Simulation summary

compound & space group & system & theory & remark & result & expt. \\
\hline
rocksalt MgS & Fm$\bar{3}$m, #225 & neutral Mg$_{i}$, supercell of 54 atoms & PBE+D3 & - & largest local magnetic moment (spin contribution) 0.000 μ_B & - \\
Ba$_2$CuO$_2$Te & P4/mmm, #123 & neutral v$_{Ba}$, supercell of 24 atoms & PBE+D3(BJ) & - & DOS within ~0.4 eV of E$_F$ 0.437 states/eV per atom & - \\
Cu4SnP10 & R3m & - & LDA & - & calculated largest eigenvalue gap in the neighborhood of the Fermi level 0.284 eV; calculated E$_{gap}$ (HOMO-LUMO) 0.284 eV & - \\
ZnSiSb2 & R3m & Al substituting for Si, 1 in 13 & r2SCAN & - & DOS within ~0.4 eV of E$_F$ 0.182 states/eV per atom & - \\
Ta$_2$WNbMo$_2$C$_3$N$_3$ & Cm, #8 & - & r2SCAN & - & volume per atom 10 Å3/atom & - \\
GdPt$_3$ intermetallic & - & (111)-cut slab, slab thickness of about 9 Å & PBEsol & - & magnetization M 1.8 μB per atom & - \\
PtBi$_2$ intermetallic & P31m, #157 & - & LDA & - & DOS within ~0.4 eV of E$_F$ 0.412 states/eV per atom & - \\
tetragonal LiInO$_2$ & - & (100) slab, film thickness 4.3 Å & PBE+rVV10L & - & VBM depth below vacuum 5.5 eV & - \\
Ag & R-3m & (11-20) surface, 5.7 Å film & r2SCAN & - & average distance from each atom to its closest neighbor 2.789 angstrom; vertical distance between the film's topmost and bottommost nuclei 4.119 angstrom; closest atom–atom distance 2.783 angstrom & - \\
SnGe$_2$O$_6$ & C2, #5 & - & rigid-ion Morse (force field) & - & incompressibility 40 GPa & - \\
hafnium zirconium tin sulfide (HfZr$_2$SnS$_8$) & Cm, #8 & - & r2SCAN+D3(BJ) & - & average layer spacing d$_{avg}$ 5.886 angstrom & - \\
lanthanum aluminum telluride (LaAlTe$_3$) & I$\bar{4}$m2, #119 & - & PET-MAD-S 1.6 (machine-learned potential) & - & volume per atom 37 Å3/atom & - \\
In2Al5GaAs5N3 & Pm & - & PBEsol & - & DOS within ~0.4 eV of E$_F$ 0.087 states/eV per atom; alloy formation enthalpy from the Pm parent compounds In$_2$Ga$_6$As$_5$N$_3$ and In$_2$Al$_6$As$_5$N$_3$ -0.583 meV/atom & - \\
ordered In$_{0.8}$Al$_{0.2}$As & Cm, #8 & - & PBE & - & calculated VBM–CBM gap 0.0 eV & - \\
ZrGe$_2$SiO$_8$ & Cmmm, #65 & (010) slab, film thickness 9.6 Å & PBEsol & - & surface formation energy 1.1 J/m2 & - \\
TiNiSi & F-43m & (110) surface, 3.9 Å film & PBE & doubtful: the gap is so narrow that the bands may be crossed or inverted & calculated direct gap E$_g$,dir 0.192 eV & - \\
tantalum molybdenum sulfide (TaMoS$_4$) & P$\bar{6}$m2, #187 & neutral Cu$_{i}$, vs. pure elements, 24 atoms/cell & PET-MAD-S 1.6 (machine-learned potential) & doubtful: it includes the strain energy of another functional's geometry & ΔE$_f$ 0.4 eV & - \\
AlIn2Ga9N12 & P31m & - & SCAN & - & hole effective mass (harmonic mean over directions) 0.476 m_e & - \\
ZrCuSiAs & P4/nmm & (100) surface, 3.6 Å film & PBEsol & - & DOS within ~0.2 eV of E$_F$ 0.681 states/eV per atom & - \\
ScSn$_3$ intermetallic & P6$_3$/mmc, #194 & (0001) slab, film thickness 5.6 Å & r2SCAN & - & average distance from each atom to its closest neighbor 3.134 angstrom; vertical distance between the film's topmost and bottommost nuclei 2.867 angstrom; closest atom–atom distance 3.125 angstrom & - \\
CoNiCu2Al6 & P3m1 & neutral Al vacancy (next to 6 Al, 4 Cu and 1 Ni), 30-atom cell, from the pure elements & PET-MAD-S 1.6 (machine-learned potential) & - & ΔE$_f$ 2.2 eV & - \\
scandium gallium nitride (Sc$_2$GaN$_3$) & I4/mmm, #139 & Cd$_{Ga}$, 1 of 5 replaced & MS2 & - & calculated E$_{gap}$ (HOMO-LUMO) 0.000 eV & - \\
ordered Bi$_2$Te$_{0.5}$S$_{2.5}$ & - & 2D form & HSE06 & - & VBM depth below vacuum 6.7 eV & - \\
titanium niobium tantalum carbide (TiNb$_2$TaC$_4$) & P2/m, #10 & neutral Nb$_{Ti}$, supercell of 32 atoms & r2SCAN & - & DOS within ~0.4 eV of E$_F$ 0.327 states/eV per atom & - \\
Mo & Im-3m & (110) surface, 6.7 Å film & LDA (VWN) & - & DOS within ~0.2 eV of E$_F$ 1.031 states/eV per atom & - \\
Li$_9$P$_2$N & R$\bar{3}$m, #166 & - & PBEsol & - & conduction-band effective mass 0.37 m_e & - \\
2H-AlN & - & (11$\bar{2}$0) slab, film thickness 11.0 Å & PBEsol & - & calculated VBM–CBM gap 2.9 eV & bulk AlN (wurtzite, P63mc): band gap = 6.2 eV (298 K) \\
SrFeCO2 & P4/mmm & Cr substituting for Fe, 1 in 6 & PBE & - & substitution energy -1.4 eV & - \\
CdZn2S3 & R3 & - & HSE03 & - & calculated largest eigenvalue gap in the neighborhood of the Fermi level 2.515 eV; calculated E$_{gap}$ (HOMO-LUMO) 2.515 eV & - \\
Si3GeC2O4 & C2 & - & PBE+D3(BJ) & - & static dielectric constant κ 7 & - \\
HfGeO$_4$ & I4$_1$/a, #88 & (001) slab, film thickness 7.8 Å & LDA & - & VBM depth below vacuum 7.8 eV & - \\
β-Ge3N4 & P63/m & (0001) surface, 6.2 Å film & PBEsol & - & electron affinity (EA) 5.1 eV & - \\